DFT results

an adlayer of atomic Mo on Mo/Si-terminated tetragonal MoSi2(110), 1.25 nm² cell / rev-vdW-DF2 (remark: not checked against measurements) / average formation energy per adsorbate at a coverage of 0.8 nm⁻², relative to bulk Mo: 1.90 eV / average formation energy per adsorbate at a coverage of 16.8 nm⁻², relative to bulk Mo: 0.65 eV
the reaction Rh(MeCp)(chd)* + O* → Rh(cyclo[CH2CHCHCHCHCH])(MeCp)* + OH* on Rh(211), chd: 1,3-cyclohexadiene / harmonic transition-state theory on RPBE//rev-vdW-DF2 (remark: a bond is so stretched that an adsorbate may be little more than its pieces) / 300 °C reverse rate constant per site at unit coverages, log10(k/s⁻¹): -12.9
amorphous multicomponent oxide with In, Ga and Zn cations in a mole ratio of 4:1:1, O atom (bonded to 3 In and 1 Zn; 3.62 Å from the defect) at an O vacancy holding two H (charge +2; as one H on metal and a hydroxyl; the missing O was bonded to 3 In and 1 Zn; nearest metals Zn at 1.9 Å, In at 2.1 Å, In at 2.2 Å, In at 2.4 Å and In at 3.6 Å) / r²SCAN (remark: not checked against measurements; a learned potential made the glass; without the cell's charged background, about 0.2 eV higher per unit of positive charge; with the core hole its sign may differ) / initial-state contribution to the O 1s binding energy shift from the average over O atoms in the defect-free film: 0.38 eV / initial-state O 1s core-level binding energy shift relative to the same atom in the defect-free structure: -0.05 eV
GaN(0001) with Ga on-top site coverages θ(NH2) = 0.75 and θ(NH3) = 0.25, band of the Ga-N stretch of NH2 bonded to Ga (mixed with the torsion of NH2 bonded to Ga; motion of the slab's own bonds; 10 modes per cell), computational cell 1.0 nm² in area / rev-vdW-DF2 (remark: not checked against measurements; the slab has an unscreened polarization field) / surface-normal component of the infrared intensity per cell: 99 km/mol
helium–rhodium neutral-atom pair in isolation, lowest state found, referenced to the free atoms / scalar-relativistic LDA (remark: not checked against measurements) / pair potential V(r) at r = 0.7 Å: 64.10 eV / pair potential V(r) at r = 0.8 Å: 37.64 eV / pair potential V(r) at r = 0.9 Å: 22.07 eV / pair potential V(r) at r = 1 Å: 12.68 eV / pair potential V(r) at r = 1.1 Å: 7.023 eV / pair potential V(r) at r = 1.2 Å: 3.662 eV
GaSb (space group F-43m), Cd on Ga's site at the antiphase boundary on (110), charge -1 / HSE06 on r2SCAN geometries (VASP) (remark: not checked against measurements) / E_seg at the site nearest the fault plane, negative for binding: 0.281 eV / minimum segregation energy among sites near the fault, negative if attractive: -0.030 eV
bare a-HfO2, etch step *OH + *OH → *O + H2O(g) (H2O forming from OH and a neighbouring OH; once the site has reacted with 2 HF), periodic surface cell, 1.19 nm² in area / transition-state theory on RPBE//r2SCAN+rVV10 (remark: not checked against measurements; one patch of a glass that a learned potential made; the initial surface may have a lower form; the products lie above the transition state) / lg(k/s⁻¹) for passage over the barrier at 25 °C: -12.5 / lg(k/s⁻¹) for passage over the barrier at 250 °C: -1.4 / lg(k/s⁻¹) for passage over the barrier at 600 °C: 4.5
Ir (space group Fm-3m, no. 225), one oxygen atom captured by a single vacancy, vacancies in thermal equilibrium, O2 partial pressure of 1 bar, neglecting compound formation / r²SCAN (remark: not checked against measurements) / log₁₀ solubility of O (O/host atomic ratio) at 100 °C: -29.4 / log₁₀ solubility of O (O/host atomic ratio) at 400 °C: -18.1 / log₁₀ solubility of O (O/host atomic ratio) at 800 °C: -12.7
amorphous multicomponent oxide with In, Ga and Zn cations in a mole ratio of 1:4:1, H atom (of a hydroxyl; nearest O at 1.020 and 1.55 Å; its O has Ga at 1.85 Å (which has 4 O), In at 2.11 Å (5 O)) at interstitial H (charge +1; as a hydroxyl; nearest metals In at 2.4 Å, Ga at 2.5 Å, Ga at 2.6 Å, Ga at 2.8 Å and Ga at 3.0 Å) / HSE06 on r2SCAN geometries (remark: such values missed their lab check, which had only other elements; a learned potential made the glass) / NQCC C_Q for ²H: 0.150 MHz / electric-field-gradient (EFG) asymmetry η: 0.16
MgO (space group Fm-3m, no. 225), Mn substituting for Mg, charge state +2, 3 unpaired electrons, free-carrier scattering neglected, defect concentration 1 × 10²⁰ cm⁻³ / HSE06 (partly with r2SCAN force constants) + T-matrix and Boltzmann transport (remark: the same calculation in r2SCAN missed its lab check on dopants that give free carriers; the defect's scattering is probably a little low; leaves out scattering by the defect's spin or reorientation) / mean phonon scattering rate at 2 THz due solely to defect-induced IFC changes: 0.10 ns⁻¹ / mean phonon scattering rate at 3 THz due solely to defect-induced IFC changes: 0.53 ns⁻¹ / mean phonon scattering rate at 4 THz due solely to defect-induced IFC changes: 1.6 ns⁻¹ / mean phonon scattering rate at 6 THz due solely to defect-induced IFC changes: 25 ns⁻¹ / mean phonon scattering rate at 8 THz due solely to defect-induced IFC changes: 86 ns⁻¹ / mean phonon scattering rate at 12 THz due solely to defect-induced IFC changes: 150 ns⁻¹
amorphous Ga-Zn oxide (Ga:Zn = 1:1), O atom (bonded to 1 Ga and 2 Zn; 2.71 Å from the defect) at an O vacancy (charge +2; the missing O was bonded to 2 Ga and 1 Zn; nearest metals Ga at 1.9 Å, Ga at 2.0 Å, Zn at 2.2 Å, Zn at 3.1 Å and Ga at 3.2 Å) / HSE06 on r2SCAN geometries (remark: such values missed their lab check; a learned potential made the glass) / ¹⁷O C_Q: 4.98 MHz
bare C54 TiSi2(001) surface, reaction BuPO3H2 → C4H10O3P* + H* (by C-H scission; BuPO3H2 = butylphosphonic acid), 1.57 nm² supercell, gas pressure 10 Pa / transition-state theory on optB88-vdW//r2SCAN+rVV10 (remark: r2SCAN+rVV10 missed its lab check on sticking probabilities; assumes that the H is carried off; other bonds change too; the slab has a lower form; with estimated vibrations) / lg(r_net / s⁻¹) per site, competing pathways excluded, T = 150 °C: -1.3 / lg(r_net / s⁻¹) per site, competing pathways excluded, T = 250 °C: 1.6 / lg(r_net / s⁻¹) per site, competing pathways excluded, T = 350 °C: 3.5 / lg(r_net / s⁻¹) per site, competing pathways excluded, T = 450 °C: 4.1
gas-phase reaction Ru(acac)3 → Ru(CH3C(O)CHCO)(acac)2 + CH3, acac: acetylacetonate / ωB97M(2)//PBE0-D3(BJ) (remark: not checked against measurements) / enthalpy of reaction at 298 K: 249.5 kJ/mol
β-Si3N4, Sb substituting for Si, charge state +1, free-carrier scattering neglected, defect concentration 1 × 10²⁰ cm⁻³, T = 300 K, RTA / HSE06 (partly with r2SCAN force constants) + T-matrix and Boltzmann transport (remark: the same calculation in r2SCAN missed its lab check on dopants that give free carriers; the defect's scattering is probably a little low; may not be converged in the phonon mesh; this method makes the pure crystal's conductivity far too high) / 50% accumulation frequency of the lattice thermal conductivity: 3.1 THz / phonon MFP at 50% thermal conductivity accumulation: 140 nm
amorphous InGaZnO4 of low density (5.24 g/cm³), Zn atom (neighbours O at 1.87, 1.88 and 1.94 Å; nearest metal Ga at 2.68 Å; 2.35 Å from the defect) at an O vacancy (charge +1; the missing O was bonded to 1 In, 1 Ga and 1 Zn; nearest metals Ga at 1.6 Å, Zn at 2.4 Å, In at 3.3 Å, Zn at 3.3 Å and Zn at 3.4 Å) / r²SCAN (remark: a learned potential made the glass; this form is never the stable one in HSE06) / s-projected atomic spin population (PAW sphere): 0.001 electrons / atomic p spin population (PAW sphere): 0.009 electrons / d spin density integrated over the atom's PAW sphere: 0.012 electrons
CF3C(O)C(CF3)2⁻ formation by electron attachment to gas-phase C5F10O with loss of a neutral fluorine atom, parent molecule: perfluoro(3-methyl-2-butanone) / ωB97M-V//ωB97X-D3(BJ) (remark: not checked against measurements) / thermochemical reaction threshold ΔE(0 K): 0.34 eV